Computed values

crystal; symmetry; system; functional; remark; result
CaPb2S3; I4/mmm; -; PBEsol; -; "hole effective mass (harmonic mean over directions) 0.178 m₀; Voigt–Reuss–Hill shear modulus 33.05 GPa; modulus of elasticity (Hill average) 83.80 GPa; C11 104.9 GPa; C12 57.75 GPa"
tetragonal SrMoO4; -; -; r2SCAN; -; hole effective mass (harmonic mean over directions) 2.533 m₀
C3NH5I; -; 2D slab, in the C3NH5Br lattice; PBEsol; doubtful; hole effective mass (harmonic mean over directions) 2.064 m₀
RbMgIrCl6; P312; -; SCAN+rVV10; -; "hole effective mass (harmonic mean over directions) 3.332 m₀; median of the energy distribution of optical transitions 9.763 eV"
Al7NP6; I-4m2; -; r2SCAN; -; hole effective mass (harmonic mean over directions) 0.399 m₀
Ca3Ga2O6; I4/mmm; -; LAK; -; hole effective mass (harmonic mean over directions) 1.110 m₀
Ga5AlP2As4; Pmm2; +1.8% shear strain between [010] and [001]; optB88-vdW; -; hole effective mass (harmonic mean over directions) 0.150 m₀
Rb4In4As3P; P1; -; PBEsol; -; hole effective mass (harmonic mean over directions) 0.893 m₀
BaCdH4F8; F222; on the lattice of SrCdH4F8; r2SCAN; doubtful; hole effective mass (harmonic mean over directions) 3.580 m₀
YSc3In2N6; Amm2; (001)-plane biaxial strain: -2.4%; PBEsol; doubtful: two programs disagree under PBEsol; hole effective mass (harmonic mean over directions) 0.497 m₀
C5H7N11O6; P-1; 2 GPa; optB88-vdW; doubtful; hole effective mass (harmonic mean over directions) 9.085 m₀
SrBi2O6; P-31m; 5 GPa; r2SCAN; -; hole effective mass (harmonic mean over directions) 3.465 m₀
Sc2S2Te; Immm; +1.5% biaxial strain in the (001) plane; PBEsol; -; "hole effective mass (harmonic mean over directions) 0.259 m₀; strain energy E_s 4.170 meV per atom; half-trace of the in-plane stress tensor (compression negative) 1.952 GPa"
Ba3SrGe2O8; Amm2; -; BEEF-vdW; -; hole effective mass (harmonic mean over directions) 2.318 m₀
Ag4SiGeS6; Cm; 8 GPa; TPSS; -; hole effective mass (harmonic mean over directions) 0.865 m₀
Li4CoSn2S7; C2; -; r2SCAN; doubtful; hole effective mass (harmonic mean over directions) 3.667 m₀
Na4K2I5Cl; C2/m; [010], [001] shear strain component = +3.6%; r2SCAN; -; "hole effective mass (harmonic mean over directions) 1.003 m₀; shear stress τ 0.297 GPa"
LuInC3N6; R3; -; r2SCAN; -; "hole effective mass (harmonic mean over directions) 1.436 m₀; median of the energy distribution of optical transitions 7.188 eV"
C30H18; P21/c; -; MS1; -; hole effective mass (harmonic mean over directions) 1.518 m₀
Cd6S2SeTe3; Cm; +2% biaxial strain in (001), no Poisson relaxation; mTASK; -; hole effective mass (harmonic mean over directions) 0.362 m₀
AlB4N5; I-4m2; -; r2SCAN; -; hole effective mass (harmonic mean over directions) 0.936 m₀
Ar; Fm-3m; 4 GPa; r2SCAN+D3(BJ); doubtful; hole effective mass (harmonic mean over directions) 1.577 m₀
Cd2Zn4SeTe5; P3m1; -; PBEsol; doubtful: the gap is so narrow that the bands may be inverted; hole effective mass (harmonic mean over directions) 0.171 m₀
Cd3BeS2Te2; Pm; -; r2SCAN; -; hole effective mass (harmonic mean over directions) 0.304 m₀
Ag3AlGa2S6; P31c; -; rSCAN; -; hole effective mass (harmonic mean over directions) 0.612 m₀
GaS; R-3m; -1.2% axial strain in the [11-20] direction; rev-vdW-DF2; -; "hole effective mass (harmonic mean over directions) 0.385 m₀; strain energy E_s 1.088 meV per atom; uniaxial stress σ (positive in tension) -1.213 GPa"
Pb3SSe2; C2/c; -; r2SCAN; doubtful; hole effective mass (harmonic mean over directions) 0.142 m₀
CsRbBr2I4; R-3m; -; LDA; -; "hole effective mass (harmonic mean over directions) 1.700 m₀; Voigt–Reuss–Hill shear modulus 6.47 GPa; modulus of elasticity (Hill average) 17.55 GPa; C11 37.21 GPa; C12 16.14 GPa"
Cs2Mg2KTlTe4; Cm; -; r2SCAN; doubtful; hole effective mass (harmonic mean over directions) 0.757 m₀
C7H4NiO2S7; C2/c; -; optB88-vdW+U; -; hole effective mass (harmonic mean over directions) 3.403 m₀
K2TiBr4I2; C2/m; 3 GPa; PBEsol; -; "hole effective mass (harmonic mean over directions) 0.649 m₀; median of the energy distribution of optical transitions 3.145 eV"
Ba2SiO4; P21/m; (100)-plane biaxial strain: -2.4%; HSE06; doubtful: two programs disagree under PBEsol; hole effective mass (harmonic mean over directions) 4.947 m₀